DFT results

VTa₂O₆ (P4₂/mnm) by r2SCAN+U+rVV10 => ρ 8.15 g/cm³, E_hull (compound itself excluded from the hull) -59 meV per atom
TaScC (01-11) (P3m1) by r2SCAN+rVV10 => specific surface energy 2.1 J/m^2
Nd4AsTe3 (Cmmm) by r2SCAN+rVV10 => E_f -1.8 eV atom⁻¹
Nb₂TiN (P4/nmm), neutral vacant nitrogen site (Vac_N), N-rich by r²SCAN => E_f 3.5 eV